slab model of the orthorhombic Pca21 Hf0.5Zr0.5O2 (100) surface (free-standing, 6 cation layers), polarization along c, Hf and Zr in alternating planes, 1×2 cell, clean surfaces, 2 Sc substituting for Hf and 1 O vacancy per 51 Å² cell, dopants in the central layers by r2SCAN on r2SCAN+rVV10 geometries (remark: not checked against measurements; the doped film is only metastable; includes a rearrangement of a face; its sign can depend on which middle layer the dopants took) → vacuum-level step of the doped film minus that of the undoped film (each as the originally higher-level face minus the other) -0.25 eV
clean (0001) surface of hexagonal La2O3, C atom (bonded to 3 H and Si; one of 6 alike) of intact adsorbed SiMe3(NHSiMe3), adsorption density 0.83 nm⁻² by HSE06 ΔSCF on r2SCAN+rVV10 geometries (remark: not checked against measurements; a little less sure, as it converged slowly) → core-level C 1s binding-energy shift (relative to C bonded to 3 H and Si in gaseous SiMe3(NHSiMe3)) -0.40 eV
diffusion of the pair of substitutional Cu and a vacancy on Si sites along the (114)[1-10] symmetric tilt grain boundary in C11b MoSi2 by PBEsol (remark: not checked against measurements) → migration energy barrier in the [1-10] direction 1.66 eV, migration energy barrier in the [22-1] direction 3.87 eV, lowest-direction migration energy relative to bulk 1.15 eV, migration barrier in the easiest direction minus the bulk's, plus the segregation energy -2.63 eV
crystalline ZnTe (F-43m) containing 6.25 Ga_Zn impurities per hundred Zn sites (1.1×10²¹ cm⁻³), periodic doping, neutral charge state, lattice vectors held at pristine r2SCAN+rVV10 values, SOC off by LAK on r2SCAN geometries (remark: not checked against measurements; its carriers are neither clearly free nor bound; the conduction band edge is ill-defined) → doping-induced shift of the lowest majority-spin CBM sublevel -0.785 eV, fraction of the majority-spin conduction-band-edge spectral weight in the lowest of its split levels 34 %, doping-induced shift of the second-lowest majority-spin CBM sublevel 0.133 eV, share of spectral weight in the second-lowest sublevel of the split CBM, majority spin 62 %
rearranged form of amorphous Si3N4 with NH2 and NH, one impact of a neutral 25 eV O atom, incident along the normal, on a line that passes 1.12 Å from N 4.2 Å below the top and 0.41 Å from Si 5.2 Å below the top, slab at 0 K, at the moment of the greatest force on the projectile by r2SCAN (remark: not checked against measurements; one trajectory, not a mean; a learned potential made the glass) → P.E. w.r.t. the resting slab and a non-interacting projectile 11.46 eV
amorphous SiO2 with 4.1 F per nm², Mo atom (bonded to 4 N) of intact adsorbed Mo(NtBu)2(NMe2)2, coverage 0.69 per nm² by r2SCAN on r2SCAN+rVV10 geometries (remark: one small patch, and a learned potential made the glass; the surface is metastable, as it has a lower form) → Mo Bader charge (ground state) 2.21 e, Bader charge on core-ionised Mo, counting the hole's positive charge 1.87 e, adsorbate Bader electron gain in the core-hole state (overstates charge transfer) 0.07
TiSi(210) slab with one In atom substituted at the Ti site 3.1 Å below its Si/Ti-terminated surface, b < c < a setting by rev-vdW-DF2 (remark: this method missed its lab check on pure metals) → substitution energy of In for Ti (In referenced to gas-phase InH3 minus 3/2 H2, Ti to solid Ti) 1.44 eV, segregation energy ΔE_seg referenced to a like site 5.1 Å beneath the surface (negative values favour this site) -0.51 eV
gaseous BMeF, name: fluoro(methyl)boron by binary-encounter-Bethe (BEB) theory on G0W0 levels//ωB97X-D3(BJ) (remark: not checked against measurements) → electron ionization (EI) cross-section peak energy 82 eV
ordered Hf0.5Zr0.5O2 in P21, point defect Au_Hf, chemically ordered alloy by r2SCAN with HSE06 band edges (remark: spin-orbit coupling matters here, and is left out; less sure for a partly filled d or f shell; the host's gap may be too narrow) → (2-/3-) charge transition level above the VBM 3.27 eV, (2-/3-) charge transition level below the CBM 2.44 eV
gaseous NbH(SiH3)2Cp2 by ωB97X-D3(BJ) → electric dipole magnitude 4.44 D
gas-phase oxidative addition Rh(EtCp) + Cl2 → Rh(EtCp)Cl2 by collision theory for hard spheres 5 Å across (remark: not checked against measurements; no saddle was found, and the real rate may be far lower; needs a change of spin, so may be far slower; may be far slower at low pressure) → decadic logarithm of an upper limit on the high-pressure rate constant k_∞ (cm³ molecule⁻¹ s⁻¹) on the singlet potential energy surface at 100 °C -9.5, decadic logarithm of an upper limit on the high-pressure rate constant k_∞ (cm³ molecule⁻¹ s⁻¹) on the singlet potential energy surface at 200 °C -9.5, decadic logarithm of an upper limit on the high-pressure rate constant k_∞ (cm³ molecule⁻¹ s⁻¹) on the singlet potential energy surface at 300 °C -9.4, decadic logarithm of an upper limit on the high-pressure rate constant k_∞ (cm³ molecule⁻¹ s⁻¹) on the singlet potential energy surface at 400 °C -9.4
α-Al2O3 in R-3c, Hf on Al's site next to a vacancy of O, charge -2, spin 1/2, about C1 symmetry, nucleus: Al with 6 O at 1.79 to 2.00 Å, 3.0 Å from the atom with the most spin by PBEsol on HSE06 geometries (remark: the sign means little, as η is near 1) → ²⁷Al quadrupolar coupling constant -3.96 MHz
the second transition state in the aqueous cleavage of the Si-N bond of Si(NH2)(OH)2-NH2 (a cluster model of silicon nitride) by H3PO4 with H3O⁺, 3 further explicit waters, etchant at 1 mol/L, its parts already together, associative path; at this point: Si-N breaks and H transfer by B3LYP-D4/C-PCM → Si–N_LG distance (LG: leaving group) 2.896 Å, imaginary frequency magnitude 149 cm-1
hydroxylated monoclinic ZrO2(-111), with 4.5 bridging OH per nm², C atom (in C7H10NZr; bonded to H, 2 C and Zr; one of 5 alike) of the adsorbed product of the step O-Zr(C5H5)(NMe2)2* → O-Zr(C5H5)(NMeCH2)* + HNMe2 (earlier: ZrCp(NMe2)3 binds at O-H and loses NMe2 as HNMe2), coverage 0.75 per nm² by r2SCAN ΔSCF on r2SCAN+rVV10 geometries (remark: its lab check passed, but had no case like this; the product may have lower forms) → E_B(C 1s) (adsorbate-free surface E_vac = 0, calibrated to one experimental line) 289.27 eV
AlRh in Pm-3m, Sb diffusion by exchange with a vacancy, starting from Sb_Rh + V_Rh, lowest-energy pair with Sb moved to the Al site by PBEsol on r2SCAN geometries (remark: the same calculation in r2SCAN missed its lab check; may not be converged with the cell's size; an upper bound) → activation energy of diffusion at a fixed vacancy concentration 3.07 eV
bond scission HCHO(a) → CH2(a) + O(a) on Ru(0001) with an ethylbenzene adlayer of 1.3 molecules/nm², 1.59 nm² cell, PhEt: ethylbenzene by harmonic transition-state theory on RPBE//rev-vdW-DF2 → log10 of the forward rate coefficient in s⁻¹ at 200 °C 3.6, log10 of the forward rate coefficient in s⁻¹ at 300 °C 5.3, log10 of the forward rate coefficient in s⁻¹ at 400 °C 6.5, log₁₀(k_−1/s⁻¹), reverse step, per site with θ = 1 for each reacting adsorbate, T = 300 °C -4.0